formula & space group & theory & density [g/cm³] & energy above competing phases [meV/atom] & cohesive energy [eV/atom] & states at Fermi level [per eV per atom] \\
\hline
BaFeCoGe2 & P4/nmm & DFT-r2SCAN & 6.37 & 195 & 4.11 & 0.45 \\